* BiInBa (space group P3m1, #156): r2SCAN cell volume per atom 38.0 Å³ per atom
* Zn3Ni8Zr (space group P3m1, #156), neutral Ni-site vacancy (V_Ni) (site 1 of 4), 36-site supercell: r2SCAN+rVV10 density of electronic states g(E) within roughly 0.4 eV on either side of the Fermi level 0.931 states/eV per atom
* MoWS3Te (space group R3m, #160), neutral Mo self-interstitial (Mo_i), pure-element reservoirs, 24-atom supercell: HSE06 (remark: doubtful: it includes the strain energy of another functional's geometry) formation energy 3.59 eV
* Cd2SnO4 (space group C2/m): r2SCAN+rVV10 (remark: doubtful) reciprocal of the direction-averaged inverse hole effective mass 1.716 m₀
* Ag6Au7 (space group R-3m, #166): PBEsol density of electronic states g(E) within roughly 0.4 eV on either side of the Fermi level 0.260 states/eV per atom
* ZnLiCl3 (space group C2/m, #12): optPBE-vdW (remark: doubtful: it includes the strain energy of another functional's geometry) ΔH_f -1.60 eV/atom
* Ca2GaSi (space group Amm2), (010) surface, 13.2 Å film: WC density of electronic states g(E) within roughly 0.2 eV on either side of the Fermi level 0.452 states/eV per atom
* TaW4Mo5 (space group P4/mmm), (101) surface, 9.3 Å film: r2SCAN E_vac − E_F 3.86 eV
* Nb6CP2 (space group C2/m, #12), neutral Nb-site vacancy (V_Nb) (3-fold site), 27-site supercell: HSEsol density of electronic states g(E) within roughly 0.4 eV on either side of the Fermi level 0.403 states/eV per atom
* AlIn4As5 (space group Cm, #8): r2SCAN cell volume per atom 27.2 Å³ per atom
* Ru4Rh3 (space group P63/m), (0001) surface, 10.7 Å film: LDA E_vac − E_F 5.28 eV
* GaCuMn (space group P-6m2, #187), (11-20) face, 8.1 Å thick: PBEsol average nearest-neighbour interatomic distance 2.460 Å, distance between the top and bottom atomic planes of the slab 6.440 Å, shortest interatomic distance 2.328 Å
* Mo4AlGeC2 (space group P-6m2), neutral N interstitial, 32-atom cell, from the pure elements: r2SCAN formation energy -1.37 eV
* La6GeSe5 (space group C2/m, #12), (010) face, 19.3 Å thick: r2SCAN surface energy γ 0.86 J/m^2
* Ni8Ca (space group I4/mmm, #139), neutral N interstitial (N_i), pure-element reservoirs, 27-atom supercell: vdW-DF2 (remark: doubtful: it includes the strain energy of another functional's geometry) formation energy 0.91 eV
* FeGeOSe (space group Pca2_1, #29), freestanding sheet, 1L: r2SCAN (remark: not the ground state) calculated VBM–CBM gap 0.49 eV